Computed values

According to DFT (PBE), NbScPS2 (space group R3m) (-1.5% biaxial strain in the (0001) plane) has a DOS within ~0.2 eV of EF of 0.415 states/eV per atom.
At the WC level, a sheet of VSnS4 (+2% biaxial strain in its plane) shows a DOS within ~0.2 eV of EF of 0.412 states/eV per atom, a spin polarisation near the Fermi level of 59.76 % and a highest spin magnetic moment among all atomic sites of 0.683 Bohr magnetons.